Computed values

compound; case; method; remark; E_a,overall (largest rise from any state to a later one, incl. desorption) [eV]
ZnF2(110) with one added ZnF2 unit; ligand transfer F* + AlCl(CH3)2 → CH3* + AlFCl(CH3), which hands CH3 to the added Zn atom (originally bonded to 5 F), 1.65 nm² cell; RPBE//r2SCAN+rVV10; "r2SCAN+rVV10 missed its lab check on barriers; a higher saddle may lie on the way; a more strongly bound state lies off this path; a surface atom is also pulled from its site"; 0.53